Compound & System & Theory & Remark & rms width of the whole ESR spectrum from In, Ga and H hyperfine coupling [mT] & Standard deviation of the complete electron paramagnetic resonance line shape from hyperfine coupling to all indium, gallium and hydrogen nuclei but the single largest contributor [mT] & Spin PR (fraction of the ~170-atom supercell) \\
\hline
reduced-density amorphous InGaZnO4 (ρ = 5.53 g cm⁻³) & O vacancy with one H 2.1 Å away (charge 0; as H on metal; the missing O was bonded to 2 In and 1 Zn; the metals nearest to the vacant site are In at 2.1 Å, In at 2.1 Å, Zn at 2.4 Å, Zn at 3.6 Å and Zn at 3.6 Å) & LAK on r²SCAN geometries & not checked against measurements; a learned potential made the glass; the structure isn't a minimum in HSE06; it may ionize in a larger cell; this form is never the stable one in HSE06 & 356.1 & 138.3 & 0.050 \\